Au1 Bi1 Pb3 S4 Se1 (Cm); rev-vdW-DF2; magnetization M 0.00 Bohr magnetons per atom
B2 Re1 V1 (Amm2); r²SCAN; magnetization M 0.00 Bohr magnetons per atom
Li3MgHf12N16 (Im-3m); r²SCAN; magnetization M 0.00 Bohr magnetons per atom
Li2 Pd3 Rh3 Ru12 (P6̄m2); r²SCAN; magnetization M 0.00 Bohr magnetons per atom